{"formula": "VCo3Ga4", "sg": "P4/mmm", "xc": "LDA", "remark": "doubtful: it includes the strain energy of another functional's geometry", "formation energy [eV/atom]": -0.27}
{"formula": "Al1 Ge1 Te3", "sg": "C2/m, monoclinic", "xc": "rVV10", "formation energy [eV/atom]": -0.21}
{"formula": "Bi1 I6 In2 Na1", "sg": "R3, rhombohedral", "xc": "optB86b-vdW", "remark": "doubtful: it includes the strain energy of another functional's geometry", "formation energy [eV/atom]": -0.88}
{"formula": "Cd1 Cl2 H2 O2 Pb1", "sg": "P3m1, trigonal", "xc": "mBEEF", "formation energy [eV/atom]": -1.21}